Computed values

slab of Si(110) whose top-layer atoms are each capped with one H, etch step (*Si)(*SiH)2Si(OH) + H2O(g) + NH3(g) → (*SiH)2Si(OH)2 + *SiH + NH3(g) (H2O breaking the Si-Si back bond, with NH3 as the proton's relay), 1.25 nm² slab model; r2SCAN+rVV10 (remark: the saddle covers only a later part of the step); change in outward dipole moment per cell from the initial surface to the transition state: 0.37 e Å; net charge on the reacting O atom at the transition state from Hirshfeld population analysis: -0.30 e; net charge on the reacting N atom at the transition state from Hirshfeld population analysis: -0.14 e
Co_2 adsorbed on Cl-covered α-cristobalite SiO2(101) (4.9 Cl/nm²); r2SCAN+rVV10 (remark: this method missed its lab check; reactions weren't searched for, so a lower one may exist); energy of a surface-bond-breaking form relative to the ground-state intact form: -2.16 eV
Ru(0001) fully covered with fcc-site H, C atom (in a molecule with no bond to the surface; bonded to H, O and 2 C) of intact adsorbed AlMe2(OiPr), adsorption density 0.99 nm⁻²; r2SCAN ΔSCF on r2SCAN+rVV10 geometries (remark: not checked against measurements; at best metastable, as a reacted form is lower); core-level C 1s binding-energy shift (relative to C bonded to H, O and 2 C in gaseous AlMe2(OiPr), after adding the adsorbate-free surface's work function): -1.63 eV; initial-state part of the C 1s shift (relative to C bonded to H, O and 2 C in gaseous AlMe2(OiPr), after adding the adsorbate-free surface's work function): 0.33 eV; final-state (screening) part of the C 1s shift (relative to C bonded to H, O and 2 C in gaseous AlMe2(OiPr), after adding the adsorbate-free surface's work function): -1.96 eV
O monovacancy near the interface of Al2O3-capped, As-terminated GaAs(001), 5.9 Å into the amorphous Al2O3 from interface 1, the upper As-terminated (001) face of GaAs against Al2O3, at a site bonded to 3 Al, Fermi level at the VBM of GaAs, against O2 molecules; r2SCAN (remark: one site in one model; includes a wider rearrangement of the stack; not converged with the cell's size; a lower structure may be missing; not checked against measurements); formation energy of the +2 charge state: 8.23 eV
H interstitial near the o-Hf0.5Zr0.5O2(100)/a-Al2O3 interface, d = 0.1 Å from interface 1 into a-Al2O3, bonding: 1 O (q = +1), 2 Al (q = -1); HSE06 (remark: one site in one model; a metastable level; the H stays a proton, with its electrons on the stack's own atoms; this method missed its lab check); Fermi energy, from the orthorhombic Hf0.5Zr0.5O2 VBM, at which charge states +1 and 0 are equally stable: 5.13 eV; adiabatic (+1/0) trap level below the orthorhombic Hf0.5Zr0.5O2 conduction band: 0.43 eV; trap energy ET − EV for the +1/0 transition, with respect to the a-Al2O3 valence band: 4.80 eV; trap depth below the conduction band of amorphous Al2O3, +1/0 transition: 0.64 eV
amorphous oxide with a metal composition of In:Ga:Zn = 3:2:1, Ga atom (neighbours O at 1.83, 1.86 and 1.91 Å; H at 1.60 Å; nearest metal In at 2.94 Å; 1.6 Å from the defect) at an O vacancy with one H 2.0 Å away (charge -1; as H on metal; the missing O was bonded to 3 In and 1 Ga; the metals nearest to the vacant site are Ga at 1.8 Å, In at 1.8 Å, In at 2.2 Å, In at 2.4 Å and Ga at 3.8 Å); LAK on r2SCAN geometries (remark: such values missed their lab check; a learned potential made the glass; it may ionize in a larger cell; metals trap two of the electrons, and in HSE06 such forms are almost never as stable as charge +1); C_Q(⁷¹Ga): -19.8 MHz; asymmetry ηQ of the quadrupole coupling tensor: 0.71
w-aluminum nitride, (Hf_Al + Hf_Al) complex, charge -1, spin 1/2, about Cs symmetry, nucleus: Al with 4 N at 1.83 to 1.91 Å, 3.01 Å from the atom with the most spin; DD-PBE0 on HSE06 geometries (remark: the isotropic part lacks core polarization); ²⁷Al isotropic hyperfine coupling constant: 9.73 MHz; b(²⁷Al) = (A∥ − A_iso)/2: 1.49 MHz
zinc-blende SiGe in F-43m, Nb on Si's site, an ordered alloy, charge 0, spin 1/2, about D2d symmetry, nucleus: Si with 4 Ge at 2.39 to 2.40 Å, 7.85 Å from the atom with the most spin, mean of 8 alike; DD-PBE0 on HSE06 geometries; integrated spin magnetization in the atom's Voronoi volume: 0.001 electrons
α-alumina in R-3c, Se_O, charge state +4, off-site Se (interstitial–vacancy-like), free-carrier scattering neglected, defect concentration 1×10²⁰ cm⁻³; PBEsol (partly with r2SCAN force constants) + T-matrix and Boltzmann transport (remark: the same calculation in r2SCAN missed its lab check on dopants that give free carriers; the defect's scattering is probably a little low); defect contribution to the mean phonon scattering rate at 2 THz: 4.5 ns⁻¹; defect contribution to the mean phonon scattering rate at 3 THz: 65 ns⁻¹; defect contribution to the mean phonon scattering rate at 4 THz: 240 ns⁻¹; defect contribution to the mean phonon scattering rate at 6 THz: 380 ns⁻¹; defect contribution to the mean phonon scattering rate at 8 THz: 350 ns⁻¹; defect contribution to the mean phonon scattering rate at 12 THz: 300 ns⁻¹
Ge monomer on bare MgO(100); HSE06+D3(BJ)//r2SCAN+rVV10 (remark: not checked against measurements; D3's coefficients switch near this geometry); atomic adsorption energy with respect to the isolated atom (negative means binding): -1.802 eV
hafnon (hafnium silicate), (La_Hf + Va_O) complex, charge +1, atom: Hf with 7 O at 2.03 to 2.40 Å, 2.5 Å from the defect; r2SCAN ΔSCF (remark: such values missed their lab check, which had only other elements; the frozen core may make Hf's shifts 10 to 20% too large); Hf 4f binding energy shift with respect to the pristine bulk: 0.50 eV; initial-state component of the hafnium 4f XPS chemical shift, referenced to the defect-free host: 0.47 eV; final-state contribution to the Hf 4f core-level shift relative to the perfect crystal: 0.03 eV
Ga dangling bond back-bonded to three N atoms near the HfO2/GaN(0001) interface, 0.7 Å into the GaN from interface 1, the Ga face, (0001), of GaN against HfO2, total charge 0, reaction: Ga-H + H′2 → Ga-H′ + HH′; HISS + transition-state theory with a kT/h prefactor (remark: one path at one site in one model; not checked against measurements); log10 kf (kf in s⁻¹, ZPE-corrected) at 125 °C: -6.2; log10 kf (kf in s⁻¹, ZPE-corrected) at 400 °C: 1.8; log10 k_−1 (k_−1 in s⁻¹, reverse step, ZPE-corrected) at 125 °C: -6.2; log10 k_−1 (k_−1 in s⁻¹, reverse step, ZPE-corrected) at 400 °C: 1.8
molybdenum monocarbide (MoC) in P-6m2, Sn_C; optB86b-vdW on r2SCAN geometries (remark: not checked against measurements); solution energy of Sn relative to bulk Sn and diamond: 8.17 eV
Sn–O bond cleavage by F⁻ in the tin silicate cluster model Sn(OH)3-OSi(OH)3 in aqueous solution, 3 extra explicit H2O, [etchant] = 1 M, incoming ligand coordinates to the metal first; LC-ωPBE-D3(BJ)/SMD//B3LYP-D4 (remark: this method missed its lab check; the change with temperature is unreliable; the metal has fewer neighbors than in many solids, so may react far more easily than its film; the metal may hold too few waters; ωB97M-V's barriers on metals are below measured ones; forms with a further bridge, which can be much lower, were left out); log₁₀(k_TST/s⁻¹) per bond (80 °C, [etchant] = 1 M): 6.4
rutile germanium dioxide in P42/mnm, Cd_Ge, N↑ − N↓ equivalent to 2 μB at q = 0 and 1 μB at q = -1; HSE06 (remark: such energies were too low in their lab check); vertical luminescence energy for conduction-band electron capture, initial defect charge 0: 2.33 eV; Franck-Condon photoionization energy for electron release from charge -1: 3.73 eV; vertical photoionization energy for hole emission from charge state 0: 1.45 eV
ferroelectric orthorhombic hafnium oxide, C_O, O site with 4 Hf ligands, mean bond length 2.18 Å, net spin moment 0 μB when the charge is +2 and 1 μB when it is +1, metastable geometry at charge +1; DD-r2SCAN (remark: it has rearranged away from the named sites; such values missed their lab check); free-to-bound emission linewidth at 0 K (electron capture in charge state +2): 0.48 eV; FWHM at 0 K of the luminescence from hole capture by a centre of charge +1: 0.51 eV